Computed values

compound & space group & method & result \\
\hline
cubic NiInCr4S8 & F-43m, #216 & r2SCAN shifted to the HSE06 gap & direct absorption at 589 nm 39 per μm; efficiency of an ideal solar cell 0.5 μm thick by direct absorption 28.7 % \\
triclinic Dy2Cu(SO4)2(TeO3)2 & P-1, #2 & DFT-r2SCAN & elastic constant (C45) 6.6 GPa; elastic constant (C46) -3.3 GPa; elastic constant (C56) 2.6 GPa \\
monoclinic Ca8Mg2Cu & C2/m, #12 & DFT-r2SCAN & theoretical band gap 0.00 eV \\
monoclinic Sr3ZnGa3 & C2/m, #12 & DFT-r2SCAN & mean Bader basin volume (Sr) 22.1 Å³; mean Bader basin volume (Zn) 24.5 Å³; mean Bader basin volume (Ga) 34.4 Å³ \\
tetragonal Fe2Rh5Cu & I4/mmm, #139 & DFT-r2SCAN & resistivity times mean free path along worst axis 9.97 ×10⁻¹⁶ Ω m²; spin polarisation of current 16 % \\
hexagonal Ti2MnAl3 & P63/mmc, #194 & DFT-r2SCAN & elastic constant (C11) 247 GPa; elastic constant (C12) 43.8 GPa; elastic constant (C13) 53.5 GPa; elastic constant (C33) 234 GPa; elastic constant (C44) 92.9 GPa \\
Y4SbSe3 & Cmmm & r2SCAN+rVV10 & formation energy -1.88 eV per atom \\
monoclinic LaAgSn2Se4 & P2/m, #10 & r2SCAN+rVV10 & energy above hull 121 meV/atom; cohesive energy 4.04 eV/atom; density 6.22 g/cm³; formation energy with spin-orbit coupling -0.891 eV/atom \\
monoclinic ZrTiI6 & C2/m, #12 & DFT-HSE06 & theoretical band gap 1.36 eV \\
monoclinic Y2S3 & P21/m, #11 & r2SCAN + SOC & valence spin splitting 0.00 meV; valence spin splitting coefficient α 0.00 eV Å; conduction spin splitting 0.00 meV; conduction spin splitting coefficient α 0.00 eV Å \\
tetragonal Pu2O2Te & I4/mmm, #139 & DFT-r2SCAN & site moments (Pu) 4.35 μB; site moments (O) -0.04 μB; site moments (Te) -0.08 μB \\
tetragonal SrYAg & I4mm, #107 & DFT-r2SCAN & shear modulus 19.2 GPa; Young's modulus 48.8 GPa; Poisson ratio 0.27; density 4.92 g/cm³; hydrostatic bulk modulus 35.1 GPa; universal anisotropy index 0.04 \\
CuMoO4 & P21/c & DFT-r2SCAN & distance to the next valence band of its spin 0.00 eV \\
monoclinic Nb2IrS6 & C2/m, #12 & r2SCAN+rVV10 & elastic constant (C44) 57.6 GPa; elastic constant (C55) 11.5 GPa; elastic constant (C66) 13.2 GPa; elastic constant (C15) -1.9 GPa; elastic constant (C25) 3.0 GPa; elastic constant (C35) 20.3 GPa \\
monoclinic Cu2Al2Te3Se & C2, #5 & r2SCAN+rVV10 & formation energy -0.47 eV per atom \\
tetragonal LaMgPH2 & P4mm, #99 & DFT-r2SCAN & hole mass (in the ab plane) 0.46 m_e; hole mass (along c) 23 m_e \\